Simulation summary

When LaGaO₃ (perovskite) (fully relaxed, space group Pnma) is calculated with r²SCAN+rVV10 (remark: not checked against measurements), the fractional contribution of oxygen to the valence band edge is 0.94, the fractional contribution of lanthanum to the valence band edge is 0.05, the Ga contribution to the conduction band minimum is 0.73 and the O contribution to the conduction band minimum is 0.22.

When Cd on Zn's site in ZnTe [F-43m] (neutral, 1e20 defects/cm³) is calculated with HSE06 (partly with r²SCAN force constants) + T-matrix and Boltzmann transport (remark: the same calculation in r2SCAN missed its lab check; a lower structure may have been missed; this charge state may not be the stable one), the lattice thermal conductivity reduction at 300 K is 18 % and the defect-induced thermal resistivity at 300 K is 12 m K/kW.

We ran r²SCAN-D4/SMD//B3LYP-D4 on hydrolysis of the Si–Si bond in the SiGe cluster model SiH₂(OH)-Si(SiH₃)(GeH₃)₂ in aqueous solution (direct mechanism in pure water, no adduct, 3 extra explicit H2O) (remark: this method missed its lab check) and found that its overall free-energy barrier ΔG‡ (25 °C, largest climb from the reactants or any earlier minimum) is 72.3 kJ/mol and its per-bond log10 TST rate (rate in s⁻¹) in water alone at T = 25 °C is 0.1.

We ran PBE0-D3(BJ)/SMD//B3LYP-D4 on the aqueous cleavage of the Si-N bond of Si(NHSiH3)(OH)2-NHSiH3 (a cluster model of silicon nitride) by H3PO4 (3 further explicit waters, etchant at 1 mol/L, associative path) (remark: this method missed its lab check; the change with temperature is unreliable; ωB97M-V's Si-N barriers are far below those from measured etch rates) and found that its lg(k/s⁻¹) per bond from Eyring theory at 80 °C and c(etchant) = 1 mol/L is 4.9 and its lg(k/s⁻¹) per bond from Eyring theory at 160 °C and c(etchant) = 1 mol/L is 4.2.

When SiCl4 adsorbed on Ni/Si-terminated NiSi(010) (axes b < a < c) is calculated with optB88-vdW//rev-vdW-DF2 (remark: the same calculation in rev-vdW-DF2 missed its lab check on binding energies), the harmonic ΔG_ads at 200 °C, 10 Pa is 0.67 eV, the harmonic ΔG_ads at 300 °C, 10 Pa is 0.90 eV and the harmonic ΔG_ads at 400 °C, 10 Pa is 1.12 eV.

When an isolated neutral Be–C atom pair (ΔE = E_pair − ΣE_atom, lowest electronic state identified) is calculated with scalar-relativistic ωB97M-V (remark: not checked against measurements), the interaction energy at a separation of 0.05 Å is 5144.3 eV, the interaction energy at a separation of 0.07 Å is 3318.3 eV, the interaction energy at a separation of 0.1 Å is 2024.7 eV, the interaction energy at a separation of 0.125 Å is 1456.6 eV, the interaction energy at a separation of 0.15 Å is 1093.8 eV and the interaction energy at a separation of 0.2 Å is 663.2 eV.

When Hf(OEt)4 adsorbed on Si(100)-(2×1), with one Cl on each dimer atom (non-dissociative adsorption, θ = 0.42 nm⁻²) is calculated with r²SCAN+rVV10 (remark: at best metastable, as a reacted form is lower in r2SCAN+rVV10), the net Bader charge of the adsorbate is 0.01 e and the adsorbate-induced shift of the vacuum level is -0.22 eV.

When an extra Li atom in organosilicate glass (SiCOH) with CH2 as a quarter of its bridges (charge +1, Fermi level at mid-gap, mean over cells' lowest sites) is calculated with DD-PBE0 on r²SCAN geometries (remark: not checked against measurements; the glass is a bond-switching model), the E_sol (ref. free Li atom) is -3.01 eV.

When a C atom (bonded to N and 3 C) of gaseous (tert-butylimido)tris(diethylamido)tantalum (Ta(NtBu)(NEt2)3) (isolated molecule) is calculated with r²SCAN ΔSCF on r²SCAN+rVV10 geometries (remark: its lab check passed, but lacked some of these elements), the vacuum-referenced C 1s core-level binding energy calibrated against one experimental peak is 290.81 eV, the ΔBE(C 1s) vs. gas-phase CH₄ (reference C bonded to 4 H) is -0.03 eV, the initial-state term of ΔEB(C 1s) relative to C attached to 4 H in CH₄ gas is 1.48 eV and the final-state effect on the C 1s core-electron binding energy shift from C bonded to 4 H in gaseous CH₄ is -1.51 eV.

We ran transition-state theory on ωB97M-V//r²SCAN+rVV10 on tetrakis(dimethylamido)hafnium adsorbed on a full inhibitor layer of dichlorodimethylsilane (bound by SiMe2Cl2 + H* → SiC2H6Cl* + HCl; 2.8 per nm²) on amorphous SiO₂ surface with an OH density of 4.1 nm⁻² (in-plane cell area 1.45 nm², pressure of the gas 10 Pa) (remark: not checked against measurements; one patch of a glass that a learned potential made; the slab has a lower form; with estimated vibrations) and found that its log10 of the equilibrium site occupancy (fraction of sites) by the intact molecule at 250 °C, neglecting reactions is -8.8.

We ran PBE0-D3(BJ) on the gas-phase reaction Ir(hfac)(C2H4)2 + H2 → IrH(C2H4)2 + Hhfac (hfac: hexafluoroacetylacetonato) and found that its size of the imaginary frequency along the reaction coordinate at the transition state is 858 cm^-1, its H···H separation in the TS geometry for the bond undergoing cleavage is 1.032 Å, its Ir-O distance of the breaking bond at the TS is 3.077 Å, its TS O-H bond distance (bond being made) is 1.288 Å and its TS Ir-H bond distance (bond being made) is 1.672 Å.

We ran r²SCAN on HSE06 geometries on titanium on the zirconium site in monoclinic zirconia [P2₁/c] (charge +1, spin 1/2, about C1 symmetry, nucleus: O with 3 Zr at 2.03 to 2.21 Å, 2.78 Å from the atom with the most spin) (remark: a lower, rearranged state exists) and found that its CQ(¹⁷O) is -1.33 MHz and its Voronoi spin population of the atom is 0.049 electrons.

When the reaction HfCl4 → HfCl3* + Cl* at a full inhibitor layer of (dimethylamino)dimethyl(octyl)silane (bound by SiMe2(nOct)(NMe2) → SiC12H28N* + ½ H2; 1.3 per nm²) on bare (111) face of copper (in-plane cell area 1.48 nm², pressure of the gas 10 Pa) is calculated with transition-state theory on optB88-vdW//r²SCAN+rVV10 (remark: not checked against measurements; from a constrained structure, not a true saddle; the inhibitors move aside, over an unknown barrier; the top may be a constrained point on the way into the layer; with estimated vibrations), the Arrhenius activation energy of the reaction from the adsorbed state at 250 °C is 0.73 eV, the log10 of the rate constant from the adsorbed state in s⁻¹ at 250 °C is 5.0, the base-10 logarithm of the reverse rate coefficient in s⁻¹ at 250 °C is 4.6 and the log10 of the forward rate per site in s⁻¹ at 250 °C, ignoring the reverse reaction is -3.1.

We ran HSE06 on r²SCAN geometries on an O atom (neighbours Ga at 1.90 Å (which has 5 O), Zn at 2.01 Å (5 O), In at 2.12 Å (6 O), Zn at 2.44 Å (4 O), In at 2.64 Å (6 O); 2.62 Å from the defect) at interstitial H (charge -1; as H on metal; nearest metals Zn at 1.6 Å, In at 2.1 Å, Zn at 2.8 Å, In at 3.0 Å and Ga at 3.3 Å) in amorphous InGaZnO4 (remark: such values missed their lab check; a learned potential made the glass; usually not the lowest form at this charge; the sign means little, as η is near 1) and found that its C_Q(¹⁷O) is 2.98 MHz and its asymmetry ηQ of the quadrupole coupling tensor is 0.97.

When bromine on the oxygen site in alpha-alumina (N↑ − N↓ equivalent to 1 μB at q = 0 and 0 μB at q = -1) is calculated with DFT-r2SCAN (remark: one charge is never the lowest (negative U)), the mass-weighted lattice relaxation ΔQ between the 0 and -1 charge states is 1.73 amu^½ Å and the maximum atomic displacement between charge states 0 and -1 is 0.18 Å.

When a surface Ru atom (bonded to 9 Ru, and to O of the adsorbate; 1.2 Å below the adsorbate-free surface's top heavy atom) beside intact adsorbed O3 on (0001) face of ruthenium with 25% of its hcp hollows filled by oxygen in a 2×2 superstructure (coverage = 0.99/nm2) is calculated with r²SCAN ΔSCF on r²SCAN+rVV10 geometries (remark: at best metastable, as a reacted form is lower), the Ru 3d5/2 core-level binding energy relative to EF (calibrated against one experimental peak) is 279.92 eV, the Ru 3d5/2 CLS relative to the substrate component is -0.07 eV, the Ru 3d5/2 core-level shift excluding final-state screening, relative to the same line of the substrate is -0.03 eV and the core-hole screening contribution to the Ru 3d5/2 BE shift relative to the substrate signal is -0.04 eV.